According to rev-vdW-DF2, Cu(Me-amd) adsorbed on Al-terminated θ-CuAl2(001) precovered with 6.8 CH3 per nm² (1.46 nm² cell, Me-amd: N,N'-dimethylacetamidinate) (remark: the surface itself rearranges; the layer rearranges into a higher form than its reference, and a lower one may exist) has a shortest Cu_ads–Cu_surf distance of 2.36 angstrom, a d_min(Cu–Al), adsorbate Cu to surface Al of 2.43 angstrom, a d_min(N–Al), adsorbate N to surface Al of 1.94 angstrom, an adsorbate Cu–N bond length of 1.90 angstrom, a longest C–N bond in the adsorbed species of 1.46 angstrom and a r(C–C) within the adsorbate of 1.51 angstrom.